When the Zn2Hg2CdTe5 (100) surface (space group C2) (10.0 Å thick film) is calculated with HSE06, the ⟨dNN⟩ is 2.616 Å, the geometric slab thickness excluding atomic radii is 10.03 Å and the smallest interatomic separation is 2.455 Å.
We ran r2SCAN on the Ga2Pt2Ba (100) surface (space group P4/nmm) (4.4 Å thick film) and found that its ⟨dNN⟩ is 2.599 Å, its geometric slab thickness excluding atomic radii is 2.726 Å and its smallest interatomic separation is 2.472 Å.
We ran PBEsol on a (10-10) film of InScTe2 (ca. 11 Å thick, in the ordered crystal's own setting, outermost In sites occupied by Au) and found that its ⟨dNN⟩ is 2.825 Å, its thickness between the outermost atoms is 9.856 Å and its separation between a replacement atom and the closest atom in the rest of the thin film is 2.736 Å.
When the Ga4ZrSc (010) surface (space group Imm2) (6.6 Å thick film) is calculated with r2SCAN, the ⟨dNN⟩ is 2.579 Å, the geometric slab thickness excluding atomic radii is 5.910 Å and the smallest interatomic separation is 2.468 Å.